First-principles data

r²SCAN on PBEsol geometries gives amorphous Ru45Si30N25 (melt-quenched) (remark: its elements have begun to separate, so it may depend on the cell's size; not fully relaxed; a learned potential made the glass) an estimated proportion of the projected density of states (PDOS) at E$_{F}$ due to Ru of 93 %, an estimated proportion of the projected density of states (PDOS) at E$_{F}$ due to Si of 3 % and an estimated proportion of the projected density of states (PDOS) at E$_{F}$ due to N of 5 %.

r2SCAN gives Pd migration by the interstitial mechanism in Si2N2O (Cmc21) (path: the lowest for long-range travel along one line, charge +1) (remark: a rival form or path lies close; the supercell may bias an open shell's anisotropy; not checked against measurements) an E$_{m}$(ΔV/V$_{0}$ = -1.5%, hydrostatic strain) of 0.402 eV, an E$_{m}$(ΔV/V$_{0}$ = +1.5%, hydrostatic strain) of 0.265 eV, a migration barrier E$_{m}$ (ε$_{biaxial}$ = -2%, (001) plane) of 0.525 eV, a migration barrier E$_{m}$ (ε$_{biaxial}$ = +2%, (001) plane) of 0.200 eV, an E$_{m}$ under [100] uniaxial stress at -1% strain of 0.334 eV and an E$_{m}$ under [100] uniaxial stress at +1% strain of 0.327 eV.

r²SCAN+rVV10 predicts that a C atom (bonded to 3 H and C; C-C 1.53 Å) of intact adsorbed ZnEt2 on fluorine-terminated m-HfO$_{2}$(001) with a bridging F density of 7.6 nm⁻² (surface coverage 0.95 nm⁻²) (remark: one of several forms of this termination; the surface is metastable, as it has a lower form) has a minimum C–H bond length of 1.09 Å, a max. C-H bond distance of 1.10 Å and a perpendicular height above the outermost heavy atom of the adsorbate-free substrate of 1.8 Å.

r2SCAN gives a Ga atom (bonded to 4 O; 3.06 Å from the defect) at interstitial H (charge -1; as H on metal; nearest metals Zn at 1.6 Å, In at 1.9 Å, In at 2.8 Å, Ga at 3.1 Å and In at 3.4 Å) in In-Ga-Zn oxide (amorphous, 3:2:1 metal atomic ratio) (remark: such values missed their lab check; a learned potential made the glass; usually not the lowest form at this charge; includes a lasting rearrangement of the glass) a ⁷¹Ga QCC (C_Q) of -13.0 MHz and a η (EFG) of 0.34.

r2SCAN predicts that interstitial Ta in WN (No. 221) (remark: not checked against measurements) has a Ta defect formation energy (reference: elemental bulk Ta) of -0.50 eV.

optB88-vdW//rev-vdW-DF2 predicts that HCHO adsorbed on Rh(111) precovered with 6.0 Cl per nm² (1.01 nm² cell) (remark: the same calculation in rev-vdW-DF2 missed its lab check on clean surfaces) has an adsorption energy E$_{ads}$ (negative = bound) of -0.72 eV and an E$_{ads}$ − E$_{ads}$(clean surface), positive if weaker of 0.39 eV.

binary-encounter-Bethe (BEB) theory on G0W0 levels//ωB97X-D3(BJ) gives gaseous V(OH)4 (name: tetrahydroxovanadium) (remark: not checked against measurements) an electron-impact total ionization cross section (TICS) at 70 eV of 11.7 Å², an electron-impact total ionization cross section (TICS) at 100 eV of 12.0 Å², an electron-impact total ionization cross section (TICS) at 200 eV of 10.4 Å², an electron-impact total ionization cross section (TICS) at 500 eV of 6.53 Å² and an electron-impact total ionization cross section (TICS) at 1000 eV of 4.08 Å².

PBEsol predicts that rock-salt MgO with 8 Cd for Mg in 16 formula units (one quasi-random cell, stress-free, space group P1, pseudocubic axes a ≤ b ≤ c) (remark: the same calculation in r2SCAN+rVV10 missed its lab check) has a frequency of the a-polarised soft phonon of 132 cm-1, a frequency of the soft mode polarized along b of 96 cm-1 and a c-axis soft-mode frequency of 96 cm-1.

r²SCAN on r²SCAN+rVV10 geometries predicts that a Si atom (in C4H10O2Si; bonded to 2 O, and to 2 O of the surface) of the adsorbed product of the step O-H* + O-Si(OEt)3* → (O)2Si(OEt)2* + EtOH (earlier: Si(OEt)4 binds at O-H and loses OEt as EtOH) on hydroxylated α-Al$_{2}$O$_{3}$(0001) termination with 15.3 μ-OH/nm² (surface coverage 0.73 nm⁻²) (remark: the product may have lower forms) has an atoms-in-molecules (AIM) charge on Si in the ground state of 3.20 e, a final-state Bader charge of Si, including the core-hole charge of 3.41 e and a number of electrons gained by the adsorbate on core-hole formation from Bader analysis, which overestimates the charge transfer of 0.43.

optB88-vdW//rev-vdW-DF2 gives the dissociation of adsorbed Ru(C$_{2}$H$_{5}$)F$_{4}$ into adsorbed Ru(C$_{2}$H$_{4}$)F$_{4}$ and H on the Al/Ru-terminated RuAl(110) surface (remark: this method puts whole depositions too far uphill) a reaction energy for separately adsorbed reactants and products of -0.29 eV.

r2SCAN predicts that interstitial Ag diffusion in rhombohedral AlLaO$_{3}$ (path: the lowest for long-range travel, charge +1) (remark: rough, as the host's stress is far from linear; a rival form or path lies close; not checked against measurements) has a pressure derivative of the migration barrier, dE_m/dP of 5.2 Å³, a rate of change of the diffusion barrier with equibiaxial tensile strain in the (001) plane of -34 meV/%, a smallest signed change in migration barrier per unit tensile strain over all orientations, uniaxial stress along [100] of -131 meV/% and a highest change in migration barrier per unit tensile strain over all orientations, uniaxial stress along [100] of 85 meV/%.

binary-encounter-Bethe (BEB) theory on G0W0 levels//ωB97X-D3(BJ) predicts that gaseous CuClBr (name: bromochlorocopper) (remark: not checked against measurements) has an ionization rate constant K$_{iz}$ for Maxwellian electrons at T$_{e}$ = 2 eV of 2.1e-16 m³/s, an ionization rate constant K$_{iz}$ for Maxwellian electrons at T$_{e}$ = 3 eV of 2e-15 m³/s, an ionization rate constant K$_{iz}$ for Maxwellian electrons at T$_{e}$ = 5 eV of 1.3e-14 m³/s and an ionization rate constant K$_{iz}$ for Maxwellian electrons at T$_{e}$ = 10 eV of 7e-14 m³/s.

r²SCAN-D4/SMD//B3LYP-D4 gives the aqueous cleavage of the Si-N bond of Si(OH)3-NH2 (a cluster model of silicon nitride) by H3PO4 (no further explicit waters, etchant at 1 mol/L, associative path) (remark: this method missed its lab check; the change with temperature is unreliable; ωB97M-V's Si-N barriers are far below those from measured etch rates) a common logarithm of the transition-state theory (TST) rate per bond per second in 1 molar etchant at 80 °C of 9.6 and a common logarithm of the transition-state theory (TST) rate per bond per second in 1 molar etchant at 160 °C of 10.6.

PBEsol on r²SCAN geometries predicts that an Os dopant on a Hf site in HfC (No. 225) (remark: not checked against measurements) has a defect formation energy of dissolved Os, chemical potentials fixed by bulk Os and bulk Hf of 4.25 eV.

r²SCAN+rVV10 gives the band of the O-H stretch of weakly hydrogen-bonded OH bonded to Si (2 modes per cell) at the reacting site before the step Zn-O-H* + HfCl4 → Zn-O-HfCl3* + HCl (earlier: ZnMe2 binds at O-H and loses Me as CH4, then H2O replaces the grafted group's Me with OH, releasing CH4) on hydroxylated α-cristobalite SiO$_{2}$(101) (single silanols, 4.9 OH/nm²) (simulation cell of 1.6 nm²) (remark: such values missed their lab check in r2SCAN+rVV10) a lower end of the band's harmonic frequency range of 3681 cm-1 and a highest harmonic frequency in the band of 3703 cm-1.

PBEsol ΔSCF on r²SCAN+rVV10 geometries predicts that a C atom (bonded to H and 2 C; one of 5 alike) of intact adsorbed aniline on bare zinc-blende ZnS(110) (coverage 0.82 per nm²) (remark: its lab check passed, but had no case like this) has a binding energy E$_{b}$ of the carbon 1s level with respect to the vacuum level of the surface without adsorbates (calibrated to one measured line) of 290.16 eV.

BEEF-vdW on rev-vdW-DF2 geometries gives an ordered monolayer of the carboxylic acid C9H18O2 (R-COOH → RCOO* + ½ H2, R = octyl) on uncoated ZrN(100) substrate (1-molecule cell, 3.18 molecules/nm²) (remark: not checked against measurements) an energy change per molecule on reaction of the gas with the uncoated surface (negative if energy is released) of -3.33 eV and a surface work function prior to functionalisation of 2.70 eV.

r2SCAN predicts that the bound He–vacancy pair, with the vacancy on the Ni site, in AlNi (No. 221) (8 Al and 6 Ni around He, counting the energy to form the vacancy, He dissolved from its own gas, removed Ni placed in a pure Ni reservoir) (remark: not checked against measurements) has a solution energy without ZPE correction of 3.05 eV and a zero-point-corrected energy of solution ΔE$_{sol}$ of 3.14 eV.

LC-ωPBE-D3(BJ)/SMD//B3LYP-D4 with no outer waters gives the aqueous conversion of [Sr(SO4)(OH)(H2O)5]⁻ (capped trigonal prismatic, singlet, ligand bound by 1 sulfuryl O) to [Sr(SO4)(OH)(H2O)3]⁻ (trigonal prismatic, singlet, ligand bound by 2 sulfuryl O) (balanced by liquid water; ligand, in any protonation state: sulfate) (remark: not checked against measurements) a standard Gibbs energy change at 25 °C of 1.4 kJ mol⁻¹.

r2SCAN gives an O atom (bonded to 2 Ga and 1 Zn; 3.65 Å from the defect) at an O vacancy (charge 0; the missing O was bonded to 3 Ga; nearest metals Ga at 1.2 Å, Ga at 1.7 Å, Ga at 2.6 Å, Ga at 3.1 Å and Ga at 3.1 Å) in non-crystalline Ga-Zn oxide of metal composition Ga:Zn = 5:1 (remark: such values missed their lab check; a learned potential made the glass; includes a lasting rearrangement of the glass) a ¹⁷O C_Q of 5.36 MHz and a η (EFG) of 0.36.

RPBE predicts that interstitial C at the Σ3 (112)[1-10] symmetric tilt grain boundary in fluorite CoSi2 (solute concentration per unit boundary area: 0.96 nm⁻²) (remark: not checked against measurements) has a segregation energy from the same sort of site in bulk CoSi$_{2}$ (negative if bound) at the most stable site of -0.75 eV.

DD-PBE0 on HSE06 geometries gives Pt on Si's site next to Se on Si's site in diamond cubic Si (Fd-3m) (charge +1, spin 1/2, about C1 symmetry, nucleus: Si with 4 Si at 2.35 to 2.38 Å, 3.85 Å from the atom with the most spin) (remark: sensitive to the k-mesh) a N↑ − N↓ in the atom's Voronoi cell of 0.037 electrons.

B2GP-PLYP-D3(BJ)//ωB97X-D3(BJ) gives the gas-phase dissociative ionization e⁻ + S(OH)(OtBu) → S(OtBu)⁺ (as loosely held pieces) + OH + 2 e⁻ (remark: not checked against measurements) a thermochemical reaction threshold ΔE(0 K) of 10.77 eV.

PBEsol gives interfacial diffusion of Ag along the Ti-terminated Ir(111)–TiN(111) coincidence boundary (surface cell ratio 16:13, misorientation 13.9°, ε1 = 0.8% and ε2 = 0.8% in TiN) (remark: the same calculation in r2SCAN missed its lab check; an idealized interface; metastable, as the host can rebuild around the defect) a substitutional silver–iridium vacancy pair energy relative to the most stable silver state there of 1.33 eV.